Computed values

formula  symmetry  theory  phonon energy below which half of the resistivity at 77 K lies [meV]
Ti₂BN  Cmcm, #63  r2SCAN  24
Sc2AsTe  P63/mmc  PBEsol + SOC  16